Simulation summary

[r2SCANh] In26RhN27 (F-43m): calculated band gap = 0.34 eV
[r²SCAN] Zr3Cu4Si2(11-21) surface (P-62m): Ead (intact H2, r2SCAN) = -0.46 eV
[HSE06] AgPS (Pnma): calculated Eg^dir = 1.08 eV, calculated band gap in the presence of spin-orbit coupling = 0.86 eV
[r2SCAN+rVV10] HoSbTe3 (R3m), (01-18) surface: E_surf = 0.48 J/m^2